OH/H-terminated GaN(10-10) (OH on every top Ga, H on every top N) with 2.0 HF nm⁻² adsorbed, in-plane supercell area: 0.99 nm2; HSE06//r²SCAN+rVV10 (remark: a rebuilt layer, which a real surface needn't reach); shift of the vacuum level from the unmodified surface (against the potential deep in the slab) -0.39 eV
initially bare α-quartz SiO2(0001), closed by siloxane bridges, after replacing 4.9 O per nm² by S, 1.44 nm² cell; r²SCAN+rVV10; shift of the vacuum level from the unmodified surface (against the potential deep in the slab) 0.01 eV